Computed values

SrAcO2I [I4mm, #107] was studied in PBEsol, where its calculated largest E_g near the Fermi energy equals 3.064 eV and its calculated gap between the highest occupied and lowest unoccupied levels equals 3.064 eV. Within HSE06, the (010) face of CaNbBi2O8 [Cmmm, #65] (slab thickness = 10.7 Å) is found to have a density of states within about 0.2 eV of the Fermi energy of 0.103 states/eV per atom. As on the Se site (As_Se) (site 3 of 4) in Ta3ReSe8 [Imm2, #44] (dopant: As, 12.5%) was studied in v2-sregTM, where its density of states within about 0.4 eV of the Fermi energy equals 0.396 states/eV per atom. LiCu3MnSe4 [P-43m, #215] was studied in HSE06, where its maximum local spin moment equals 4.075 Bohr magnetons.